Calculated properties

Q: What does LDA give for Y2GeSiO7 (Cm, monoclinic) (-0.5% (010) biaxial strain)?
A: The calculated band gap is 4.25 eV.